Simulation summary

- Si-N bond breaking by acid hydrolysis (H3O⁺ in water, Si3N4 cluster model Si(OH)2F-NHSiH3), 3 further explicit waters, etchant at 1 mol/L, associative path: r2SCAN-D4/SMD//B3LYP-D4 (remark: this method missed its lab check; the change with temperature is unreliable; ωB97M-V's Si-N barriers are far below those from measured etch rates) decadic logarithm of the Eyring–Polanyi rate per bond in s⁻¹ at 80 °C with etchant at 1 mol dm⁻³ 4.4, decadic logarithm of the Eyring–Polanyi rate per bond in s⁻¹ at 160 °C with etchant at 1 mol dm⁻³ 4.1
- m-hafnium oxide, N–vacancy pair moving on the O sublattice, path: the lowest for long-range travel along one line, charge +1: r²SCAN (remark: a rival form or path lies close; not checked against measurements) lowest eigenvalue of the saddle-point elastic dipole tensor relative to the orientation-averaged ground state (positive for lattice expansion) -8.8 eV, intermediate principal value of the saddle-point elastic dipole tensor relative to the orientation-averaged ground state (positive = expansive) -2.8 eV, largest principal value of the saddle-point elastic dipole tensor relative to the orientationally averaged ground-state dipole tensor (positive for lattice expansion) 2.3 eV
- InGaZnO4 (P2/m), N on O's site next to a vacancy of Ga, with its cations ordered, in its lowest form at each charge: DD-r2SCAN (remark: the pair may not be bound; the supercell may bias an open shell's anisotropy; not checked against measurements) strain derivative of the defect formation energy, dE_f/dε, for biaxial tension in the (001) plane, q = -3, EF at the VBM -290 meV/%, slope of defect formation energy vs. tensile strain, uniaxial stress along [100], charge -3, Fermi level at the valence band edge -40 meV/%
- dissociative attachment of a free electron to AsClBr (gas phase, products AsBr⁻ and Cl): B2GP-PLYP-D3(BJ)//ωB97X-D3(BJ) (remark: not checked against measurements) thermochemical threshold at 0 K 1.76 eV
- N_O in amorphous In-Ga-Zn-O (In:Ga:Zn = 1:2:1), at an O site originally bonded to Ga at 1.85 Å, Zn at 1.94 Å, In at 2.27 Å: r²SCAN (remark: a learned potential made the glass; not checked against measurements, and a related check on crystals missed; the RPA puts such levels lower in energy; one site in one model) charge-state transition level (1+/1-) under the CBM 0.85 eV
- single Rh atom on freestanding pristine monolayer 1T-HfS2: HSE06+rVV10 on r2SCAN+rVV10 geometries (remark: the same calculation in r2SCAN+rVV10 missed its lab check) maximum binding energy over all sites, relative to the free atom (positive = bound) 3.94 eV, ETS − E_free atom for penetration through the sheet -1.47 eV
- CH3C(CH2)OH/NiSi(111) with mixed Ni/Si termination: rev-vdW-DF2 ZPE change on adsorption 0.03 eV, net adsorbate charge (Bader partitioning of the electron density) -1.32 e, work function change upon adsorption at one adsorbate per 1.16 nm² -0.85 eV, maximum harmonic vibrational wavenumber of the adsorbate 3477 cm⁻¹
- MoOCl4* → MoOCl3* + Cl* on Mo(110) precovered with 8.0 Cl/nm², 1.12 nm² cell: harmonic transition-state theory on RPBE//rev-vdW-DF2 (remark: the layer rearranges into a higher form than its reference, and a lower one may exist; an adsorbed state may be short-lived; only an estimate, as no saddle converged; may be too fast, as any rise to the separated fragments isn't counted; the reactant is unbound in this method, so this means little) log₁₀ of the forward rate constant kf (s⁻¹) at 200 °C 13.0, log₁₀ of the forward rate constant kf (s⁻¹) at 300 °C 13.1, log₁₀ of the forward rate constant kf (s⁻¹) at 400 °C 13.1